First-principles data

1. InGa2AlO6 (R3), R3 order with 100% unlike pairs: PBEsol energy relative to the R3 ordering with 54% unlike pairs 3.923 meV/atom